First-principles data

Task: estimate the BEEF-vdW on rescaled rev-vdW-DF2 geometries result for an O-atom adlayer on CoSi(100) (Co/Si-terminated) (5.1 O atoms/nm²) (remark: the same calculation in rev-vdW-DF2 missed its lab check on pure metals; the clean slab may be magnetic).
Answer: reaction energy per O atom for H2O(g) → O* + H2(g), negative if exothermic -0.20 eV